HSE06 hybrid DFT run on TiN(001)/m-HfO2(010)/TiN(001) stack with 7.5 excess O nm⁻² and an interstitial O, in HfO2 (monoclinic), d = 8.1 Å from the outer electrode plane at interface 1, 9.4x10^13 cm^-2 (remark: one site in one model; a lone defect's would differ; far spins add noise; only one void was searched; not checked against measurements) finished: E_f at the electrode's E_F (O2 molecule reference) = -0.06 eV
HSE06 hybrid DFT run on O vacancy in a stack of monoclinic HfO2(010) sandwiched between Mo(110) electrodes, monoclinic HfO2 region, 6.6 Å away from the last atomic plane of the electrode at interface 2, bonded to 4×Hf, 9.4×10¹³ cm⁻² (remark: one site in one model; only metastable here; not checked against measurements) finished: E_f at the electrode's E_F (O2 molecule reference) = 6.43 eV, energy cost of moving oxygen from this site to an interstitial site deep in the electrode (negative when favourable) = 5.95 eV, O transfer energy from this site to the nearer interface (negative = favourable) = 1.71 eV
LAK run on La on Al's site in a stack of amorphous Al2O3 between Ru(0001) electrodes, 4.1 Å from the electrode's outer plane at interface 1, in the amorphous Al2O3, at a site bonded to 5 O, 10.5×10¹³ per cm² (remark: one site in one model; the defect moves or rebonds away from this site; not checked against measurements) finished: formation energy at the electrode's Fermi level (against double hcp La and fcc Al) = -1.39 eV